DFT results

compound  symmetry  case  functional  bulk elastic modulus [GPa]
FeCo9Pt2  P3m1  -  DFT-PBEsol  240
silicon arsenide  R3m  constrained to the SiP lattice  r2SCAN+D3(BJ)  66